- Ru2Co11NiZn2 (I4/mmm, No. 139): GGA-PBEsol V/N 10.9 Å³/atom
- rock-salt zirconium nitride (Fm-3m, No. 225), tantalum substitutional on zirconium, sublattice concentration 1/27: r2SCAN+SOC electronic density of states near the Fermi level (within about 0.4 eV) 0.318 states/eV per atom
- Pd3NiGe4 (Pm, No. 6), tin substitutional on germanium (next to 2 Ge, 2 Ni and 4 Pd), sublattice concentration 1/16: rev-vdW-DF2 (remark: doubtful: it includes the strain energy of another functional's geometry) substitution energy 0.30 eV
- TiMo8 (I4/mmm, No. 139): GGA-PBEsol E_f -0.09 eV atom⁻¹
- Ba2GeBi2 (C2/m, No. 12): GAM V/N 41.0 Å³/atom
- Tl2MnCl2Br4 (I4/mmm, No. 139), neutral chlorine antisite on the manganese site, 36-atom supercell: PBEsol+DMFT maximum PM-phase persistent d-shell moment 3.400 Bohr magnetons, largest instantaneous d-shell moment m_inst 3.602 Bohr magnetons
- Pt3SeTe5 (P31m, No. 157): SG4 (remark: doubtful: it includes the strain energy of another functional's geometry) E_f -0.38 eV atom⁻¹
- MoRh3Al2 (P4/mmm), (110) surface, 8.1 Å film: WC E_vac − E_F 4.76 eV
- BeP2 (C2/c), V substituting for P (site 1 of 5), 1 in 16: LDA (remark: doubtful: the moment doesn't fit the electron count, so bands are partly filled on this k-mesh) net μ_spin per cell 3.783 Bohr magnetons, largest atomic spin magnetic moment 2.475 Bohr magnetons
- Al5N4As (Cm), Sn substituting for Al (next to 4 N), 1 in 15: WC electronic density of states near the Fermi level (within about 0.4 eV) 0.080 states/eV per atom
- Mg2CdZn2Se5 (R3m), (11-20) surface, 4.1 Å film: HSE06 calculated energy band gap 3.23 eV
- Ti5NbRu6 (Immm, No. 71): PET-MAD-S 1.6 (machine-learned potential) E_f -0.76 eV atom⁻¹
- Mn8Ge (I4/mmm, No. 139): r2SCAN+rVV10 V/N 10.7 Å³/atom
- (100) Ca2Ag surface (I4/mmm, No. 139), d_slab = 5.5 Å: r2SCAN+SOC calculated energy band gap 0.00 eV
- Ta4SbS7 (P-6m2), middle pair: HSE06+D3(BJ) electronic density of states near the Fermi level (within about 0.4 eV) 0.385 states/eV per atom
- (010) titanium aluminide surface (Pmma, No. 51), d_slab = 9.7 Å: HSE06 E_vac − E_F 4.03 eV
- Pb2Sn4Se5Te (P3m1), Au substituting for Sn (site 2 of 4), 1 in 12: SG4 substitution energy 1.55 eV
- (100) Ti4Fe surface (I4/m, No. 87), d_slab = 10.6 Å: GGA-PBEsol E_vac − E_F 3.77 eV
- Y4MnGe8 (Pmm2), neutral Mn-on-Y antisite (site 4 of 4), 26-atom cell: GGA-PBEsol electronic density of states near the Fermi level (within about 0.4 eV) 0.556 states/eV per atom, spin polarization around the Fermi energy -11.29 %, net μ_spin per cell 7.709 Bohr magnetons, largest atomic spin magnetic moment 3.986 Bohr magnetons
- LaCrFeP2 (I-4m2, No. 119): GGA-PBEsol a 3.770 Å, cell length c 11.28 Å
- (311) L12 Pd3Sn surface, d_slab = 4.8 Å: GGA-PBEsol E_vac − E_F 4.73 eV
- HfTi2VSi8 (P1), neutral Si vacancy (next to 2 Hf, 2 Si and 4 Ti), 36-atom cell, from the pure elements: r²SCAN E_f 0.56 eV
- Pt4NiAl4Co (Amm2, No. 38): EAM (force field) (remark: doubtful: it relaxed to a cell whose proportions differ from the given one's by over 8%) compression modulus 186 GPa
- potassium hexachloroniobate(IV) (P-3m1, No. 164), (10-10)-oriented surface, d_slab = 11.9 Å: r2SCAN+SOC E_vac − E_F 3.67 eV
- Y2CuAs2 (P63/mmc), (11-20) surface, 6.1 Å film: SOGGA (remark: doubtful: it includes the strain energy of another functional's geometry) surface energy 1.50 J/m2
- Ge6C (R3m, No. 160), neutral vacant germanium site (site 2 of 12), 42-atom supercell: r²SCAN mean outward displacement of first-shell atoms from the defect site -0.459 Å, maximum host-atom displacement 0.473 Å
- MnPt2Ni9, (0001)-oriented film, ~12 Å slab cut parallel to {111} of the cubic parent structure, with Fe occupying the outermost Ni sites: PBEsol+DMFT maximum PM-phase persistent d-shell moment 3.622 Bohr magnetons, largest instantaneous d-shell moment m_inst 3.763 Bohr magnetons
- (010) AgCuSnTe3 surface (P2_1/m, No. 11), d_slab = 6.4 Å: PET-OMat-S (machine-learned potential) surface energy 0.30 J/m2
- (010) Mg3In2Ga surface (Cmmm, No. 65), d_slab = 6.8 Å: r²SCAN electronic density of states near the Fermi level (within about 0.2 eV) 0.502 states/eV per atom
- WPd5Cu4 (P4/mmm, No. 123): BEEF-vdW electronic density of states near the Fermi level (within about 0.4 eV) 0.702 states/eV per atom
- LiBa5Nb4O15 (R-3m, No. 166), nitrogen substitutional on oxygen (site 1 of 3), sublattice concentration 1/15: r2SCAN+D3(BJ) electronic density of states near the Fermi level (within about 0.4 eV) 0.000 states/eV per atom
- Co3Ni4Cu (P4mm, No. 99), platinum substitutional on nickel (next to 4 Cu and 8 Ni), doped with 25% platinum: AM05 electronic density of states near the Fermi level (within about 0.4 eV) 1.211 states/eV per atom, spin polarization around the Fermi energy -56.26 %, net μ_spin per cell 6.821 Bohr magnetons, largest atomic spin magnetic moment 1.686 Bohr magnetons